Simulation summary

Calculations on CrHfN₂ (chromium hafnium nitride) (R3̄m, rhombohedral) with r²SCAN yield a B0 of 265 GPa.